DFT-r2SCAN run on LiUFe4P4 in Cmmm finished: GH = 107.5 GPa, Young's modulus (Voigt–Reuss–Hill average) = 268.1 GPa, highest Gamma-point phonon wavenumber of the calculated cell = 458.2 cm⁻¹, polycrystalline Poisson's ratio ν (Hill average) = 0.247, vL (polycrystal) = 6.479 km/s, shear sound speed (polycrystalline) = 3.756 km/s
N12 run on Sc6InGa5 in Immm finished: density of states within about 0.4 eV of the Fermi energy = 0.635 states/eV per atom
DFT-PBEsol run on Hf4S in P2/c, (001) surface, 5.7 Å film finished: computed band-gap energy = 0.0 eV
BEEF-vdW run on Hf3ZrNb2N6 in P-6m2 finished: density of states within about 0.4 eV of the Fermi energy = 0.343 states/eV per atom
DFT-HSE06 run on Na2TlInS4 in P2/m, neutral missing Tl atom (VTl), 32-site supercell, all Δμ = 0 relative to the elemental phases (remark: doubtful: it includes the strain energy of another functional's geometry) finished: formation energy E_f = 5.1 eV
vdW-DF3-opt2 run on PbSnSe2, neutral Pb-on-Sn antisite in a sheet, 36-atom cell, from the pure elements (remark: doubtful: it includes the strain energy of another functional's geometry) finished: formation energy E_f = 0.0 eV
DFT-PBEsol run on K2CdSnS4 in I-42m finished: harmonic mean of the directional hole effective masses = 1.080 m_0, GH = 14.17 GPa, Young's modulus (Voigt–Reuss–Hill average) = 35.88 GPa, c11 = 46.57 GPa, c12 = 11.33 GPa
DFT-HSE06 run on Al3PAs2 in C2, (100) surface, 5.9 Å film finished: computed minimum direct band gap = 0.987 eV
PBEsol+DMFT run on Sc4FeCo3 in Fmmm finished: computed band-gap energy = 0.0 eV
DFT-HSE06 run on CdBr2, Tl substituting for Cd (TlCd) in a sheet, 1 out of 12 finished: cell length a = 4.058 Å, z_max − z_min of the atomic positions = 3.188 Å, average distance from the dopant site to its 6 nearest neighbors = 2.965 Å, per-atom area change ΔA/A0 = 1.214 %
PET-OMAD-S (machine-learned potential) run on Ca2Zn3 in Immm finished: formation enthalpy = -0.3 eV/atom
vdW-DF3-opt1 run on Ir6Rh6TiAl3 in Fmm2 (remark: doubtful: it includes the strain energy of another functional's geometry) finished: formation energy referenced to the Pmmm phases of Ir3Rh3Al2 and Ir3Rh3Ti2 = -9.431 meV per atom
DFT-HSE06 run on TiAgF6 in P-1 (remark: doubtful) finished: computed largest eigenvalue gap in the neighborhood of the Fermi level = 2.537 eV
MS1 run on NbRuCoAg in Pmmm, Pt substituting for Ru (PtRu), 25% Pt substitution finished: density of states within about 0.4 eV of the Fermi energy = 0.614 states/eV per atom, degree of spin polarisation around EF = 8.18 %, net μ_spin per cell = 4.958 Bohr magnetons, maximum site-projected spin moment = 1.506 Bohr magnetons
DFT-PBEsol run on FrLuS2 in P63/mmc, Ca substituting for Lu, 1 in 8 (remark: doubtful) finished: net μ_spin per cell = 0.303 Bohr magnetons, maximum site-projected spin moment = 0.023 Bohr magnetons
DFT-PBEsol run on Co3Ni in Pmmn, (100) surface, 6.0 Å film finished: WF = 5.1 eV